Computed values

optB86b-vdW on r2SCAN geometries predicts that rhenium diffusion by exchange with a vacancy in Nb₄N₃ [No. 139] (replacing niobium, with a niobium-site vacancy as its partner) (remark: not checked against measurements; activation energies built on it missed their lab check) has a migration energy in the (001) plane of 3.58 eV, an upper bound on the 3D migration barrier of 4.73 eV and a highest saddle-point energy for solute jumps, relative to the most stable solute–vacancy pair of 3.58 eV.

GGA-PBEsol gives diffusion of the pair of substitutional Cu and a vacancy on Si sites in bulk C11b WSi2 (remark: not checked against measurements) a migration energy of 0.65 eV.